Computed values

[r²SCAN+rVV10] Cl-terminated α-cristobalite SiO₂(101) (4.9 Cl nm⁻²), etch step (*O)3SiCl + HF(g) + NH3(g) → (*O)2SiClF + *OH + NH3(g) (HF breaking the Si-O back bond, with NH3 as the proton's relay), 1.63 nm² cell (remark: not checked against measurements): co-adsorption energy of both molecules before reaction (negative if bound) = -1.06 eV, reaction energy (from the separated reactants to the separated products) = 0.09 eV, reaction energy (from the separated reactants to the separated products, at the best site found) = -0.39 eV, reaction energy (from the separated reactants to the adsorbed products, before desorption) = -0.60 eV